| Crystal | Symmetry | System | Theory | Remark | Result |
|---|---|---|---|---|---|
| wurtzite AlN | P63mc | Ge on Al's site next to Zr on Al's site, charge -1, spin 1/2, about Cs symmetry, nucleus: Al with 4 N at 1.85 to 1.90 Å, 3.34 Å from the atom with the most spin, mean of 2 alike | HSE | the isotropic part lacks core polarization | smallest-magnitude principal value of the ²⁷Al hyperfine tensor 20.5 MHz; principal ²⁷Al hyperfine coupling of second-largest magnitude 20.9 MHz; largest-magnitude principal component of A(²⁷Al) 24.8 MHz |
| monolayer HfSSe on monolayer HfS2, Se-Hf-S from the bottom, in AbC AbC stacking | - | site letters run upward, cations lowercase and anions uppercase, layers constrained to equal in-plane lattice constants | rev-vdW-DF2 | not checked against measurements | absolute VBM position (referenced to the vacuum above) -5.855 eV; E_CBM − E_vac (top side) -5.330 eV |
| Cu at the coincidence interface of Mo(110) with N-terminated WC-type TaN(0001) | - | one solute atom per 1.05 nm², matched at 15:14 surface cells, rotated by 0.4°, TaN strained by 1.4% and -0.7% | GGA-PBEsol | the same calculation in r2SCAN missed its lab check; an idealized interface, with no sites tried inside the TaN; the fracture surfaces are metastable | solute-induced change in the work of separation per solute atom in the Rice-Wang model, solute on the Mo side after fracture (negative = embrittling) -0.97 eV |
| interstitial H near the interface of amorphous Al2O3 on SnO(001) | - | 5.3 Å into the SnO from interface 2, bonded to 1 O at charge +1, bonded to 2 Sn at charge -1, Fermi level at the VBM of SnO, against H2 molecules | HSE06+D3(BJ) | one site in one model; not checked against measurements | defect formation energy E_f for q = +1 0.72 eV; defect formation energy E_f for q = 0 1.55 eV; defect formation energy E_f for q = -1 1.78 eV |
| Σ3 (112)[1-10] symmetric tilt grain-boundary diffusion of the substitutional Ru–vacancy pair, vacancy on Rh sites, in CsCl-type RhAl | - | - | GGA-PBEsol | not checked against measurements | segregation energy of the defect from the RhAl lattice interior (negative = trapped at the boundary) -0.03 eV |
| amorphous 2:1:1 indium-gallium-zinc oxide | - | O atom (bonded to 2 In and 1 Ga; to 3 In and 1 Ga without the defect; 3.10 Å from the defect) at interstitial H (charge -1; as H on metal; nearest metals In at 1.8 Å, In at 2.1 Å, In at 2.8 Å, Ga at 3.1 Å and In at 3.2 Å) | HSE06 on r²SCAN geometries | such values missed their lab check; a learned potential made the glass; usually not the lowest form at this charge | ¹⁷O C_Q -4.42 MHz |
| one added water molecule, intact or split into two hydroxyls, in amorphous In-Ga oxide (In:Ga = 1:5) | - | EF at the CBM, relative to gas-phase H2O | r²SCAN | a learned potential made the glass; not checked against measurements, and a related check on crystals missed; without dispersion | σ(E_f) over sites next to voids, two-hydroxyl form, q = 0 0.29 eV; σ of the formation energy of the intact molecule over sites adjacent to voids (charge 0) 0.23 eV |
| amorphous Al2O3 with 7.2 OH/nm² | - | reaction O-H* + Si2Cl6 → O-Si(SiCl3)Cl2* + HCl (first ligand exchange; SiCl3 = trichlorosilyl), 1.11 nm² surface cell | r²SCAN+rVV10 | this method missed its lab check on barriers; a higher saddle may lie on the way; one patch of a glass that a learned potential made; other bonds change too | activation energy from the adsorbed state 0.18 eV; ΔE‡ measured from the infinitely separated reactants -1.17 eV; reverse barrier from the adsorbed products 0.55 eV; overall activation energy, largest rise from any state to a later one, with desorption included 0.45 eV |
| rutile TiO2 with 1 Sr for Ti and 1 O vacancy in 12 formula units | - | lowest arrangement found, stress-free, space group P1, the ideal rutile cell's axes a ≤ b | GGA-PBEsol | not checked against measurements; the rutile cell is probably only metastable; the rutile cell is partly reconstructed; the rutile cell can't hold a distortion that may lower it; the cell is polar, so this may be a frozen ferroelectric's response; undoped rutile TiO2 comes out much too soft; includes local shifts around the defects | ionic polarization P_ion (nominal charges) 54.0 μC/cm2 |
| TS2 of Si-N scission by H3PO4(aq) (silicon nitride modeled as the cluster SiF3-NHSi(OH)3) | - | 3 further explicit waters, etchant at 1 mol/L, associative path; at this point: H transfer | B3LYP-D4/C-PCM | - | internuclear distance of the scissile Si–N bond to the leaving group 1.796 Å; imaginary frequency magnitude 970 1/cm |
| GaAlAs2 (P-4m2) containing 1.4×10²¹ C atoms/cm³ in place of 6.25% of the As atoms | - | ordered alloy, periodic dopants in charge state q = 0, undoped lattice parameters from r2SCAN, w/o SOC | r²SCAN | the same calculation in HSE06 missed its lab check | increase in the optical gap ΔEg,opt (undoped host, rigid bands, equal hole density) 0.392 eV; optical effective mass of the undoped host at the same hole concentration in the rigid-band approximation 0.510 m_0; unscreened intraband plasma energy ħω_p of the dopant-free host with the Fermi level rigidly shifted to the same hole density 1.92 eV |
| RuSi | Pm-3m | Rh diffusion by exchange with a vacancy, on the Ru sublattice, in a pair with one Ru vacancy | PBEsol on r²SCAN geometries | not checked against measurements | binding energy of the solute–vacancy pair (positive values mean binding) 0.20 eV |
| TiSi2 | Cmcm | Cd_{Ti} center | PBEsol on r²SCAN geometries | not checked against measurements | heat of solution of cadmium (references: bulk Cd and bulk Ti) 5.23 eV |
| gaseous Fe(CO)3(NH3) | - | name: amminetricarbonyliron | ωB97M-V//ωB97X-D3(BJ) | not checked against measurements; unsure, as CCSD(T) disagrees; spin-contaminated | adiabatic electron affinity 0.44 eV |
| gas-phase dissociative ionization e⁻ + Pt(MeCp)Me2(NH2) → PtMe2(NH2)⁺ + MeCp + 2 e⁻ | - | - | r²SCAN-D4//ωB97X-D3(BJ) | not checked against measurements | reaction threshold energy from thermochemistry at 0 K 9.58 eV |
| hydroxylated monoclinic HfO2(-111), with 2.3 terminal OH and 2.3 bridging OH per nm² | - | band of the skeletal bend at N bonded to two C, Hf and Si (mixed with the skeletal bend at Si bonded to two C, N and O; Hf-O stretch of O bonded to Hf and Si; one mode per cell) at the reacting site after the step O-H* + SiMe2(NMe2)2 → O-SiMe2(NMe2)* + HNMe2, 1.3 nm² cell | r²SCAN+rVV10 | the product may have lower forms | contribution of the assigned motion to the band 32 % |
| gaseous SbH2F | - | name: fluorodihydridoantimony | binary-encounter-Bethe (BEB) theory on G0W0 levels//ωB97X-D3(BJ) | not checked against measurements | ⟨σ_ion v⟩ for Maxwellian electrons at kT_e = 2 eV 1.5e-16 m³/s; ⟨σ_ion v⟩ for Maxwellian electrons at kT_e = 3 eV 1.3e-15 m³/s; ⟨σ_ion v⟩ for Maxwellian electrons at kT_e = 5 eV 8.4e-15 m³/s; ⟨σ_ion v⟩ for Maxwellian electrons at kT_e = 10 eV 4.3e-14 m³/s |
| beta-Ga2O3 | - | Mo_{Ga} center, Ga site with O coordination number 4 and average bond distance 1.84 Å, supercell moment 0 μB for charge +3, 1 μB for charge +2, metastable atomic arrangement for charge +2 | r²SCAN + one-dimensional multiphonon theory with HSE06 coupling | the host also self-traps holes; the repulsion is overstated; such values missed their lab check badly, and real capture can be far faster | hole capture cross section by direct multiphonon emission at 300 K for the defect in charge state +2 8.5e-24 cm² |
| the reaction Zn(C2H5)(acac)* → Zn(C2H5)* + acac* on Pt(111) | - | acac: acetylacetonate | optB88-vdW//rev-vdW-DF2 | this method puts whole depositions too far uphill; a bond is so stretched that an adsorbate may be little more than its pieces; a pose with a barely broken bond is lower | reaction energy for separately adsorbed reactants and products 0.51 eV |
| amorphous oxide of In and Zn in the atomic ratio 1:5 | - | O atom (bonded to 4 Zn; 3.13 Å from the defect) at an O vacancy (charge 0; the missing O was bonded to 1 In and 3 Zn; nearest metals In at 2.1 Å, Zn at 2.2 Å, Zn at 2.5 Å, Zn at 2.7 Å and Zn at 3.1 Å) | LAK on r²SCAN geometries | such values missed their lab check; a learned potential made the glass; it may ionize in a larger cell; the sign means little, as η is near 1 | ¹⁷O C_Q -2.21 MHz |
| Pt monomer at an A step (square microfacet) on Ir(111) | - | - | transition-state theory on PBEsol with r²SCAN+rVV10's prefactor | the same calculation in r2SCAN+rVV10 missed its lab check on barriers; the prefactor is assumed, and may be tenfold off | rate constant k(25 °C) per path for descent of the step by the exchange mechanism 0.023 s⁻¹; rate constant k(100 °C) per path for descent of the step by the exchange mechanism 14 s⁻¹; rate constant k(250 °C) per path for descent of the step by the exchange mechanism 21000 s⁻¹; rate constant k(400 °C) per path for descent of the step by the exchange mechanism 1.2e+06 s⁻¹ |
| clean Cu(111) | - | surface Cu atom (bonded to 9 Cu, and to Cl of the adsorbate; level with the adsorbate-free surface's top heavy atom; one of 9 alike) beside reacted BiCl3 (split into Bi (on Cu) and 3 × Cl (on Cu)), coverage 1.14 × 10¹⁴ cm⁻² | r²SCAN ΔSCF on r²SCAN+rVV10 geometries | its lab check passed, but had no case like this; other products may be lower | Cu 2p3/2 binding energy (referenced to the Fermi level, calibrated to one measured line) 932.65 eV; XPS chemical shift of Cu 2p3/2 from the substrate component -0.16 eV; initial-state contribution to the Cu 2p3/2 core-level shift relative to the substrate peak -0.35 eV; final-state relaxation term in BE(Cu 2p3/2) − BE(substrate Cu 2p3/2) 0.19 eV |
| reaction Ni(CH2CHCH2)(Cp)* → Ni(CH2CHCH)(Cp)* + H* on Ni-terminated δ-Ni2Si(100) (axes b < a < c) precovered with 7.6 H per nm² | - | surface cell area 1.05 nm² | RPBE//rev-vdW-DF2 | the barrier may be too high, as the path starts above the reactants' lowest state; the layer rearranges into a higher form than its reference, and a lower one may exist; it binds differently on the clean surface | ΔETS relative to the clean surface (gas-phase reference for both) 2.13 eV |
| Zn4SeS3 | P-43m | interstitial P, an ordered alloy, in the growth that favours it most, with chemical potentials relative to the elements of 0 eV for P | r²SCAN with HSE06 band edges | a lower state may be missing; the defect may not keep this charge in a larger cell; an unsure finite-size correction; not checked against measurements | energy of formation for net charge +4 with the electron chemical potential at the VBM 2.09 eV |